formula & symmetry & case & method & remark & result \\
\hline
Al1 Co1 Fe1 Ga1 Ir2 Mn2 & Pmm2, no. 25 & (1,1) superlattice & r2SCAN+rVV10 & doubtful: the cells may differ in a second way, such as a distortion that only some of them made, so their differences needn't come from the stated change & density of states within about 0.4 eV of the Fermi energy 0.494 states/eV per atom; DOS spin polarization near E_F 7.19 % \\
Ni4 Pt1 & I4/m, no. 87 & - & MS-B86bl & - & density of states within about 0.4 eV of the Fermi energy 1.125 states/eV per atom; DOS spin polarization near E_F -66.13 %; largest local magnetic moment (spin contribution) 0.772 Bohr magnetons \\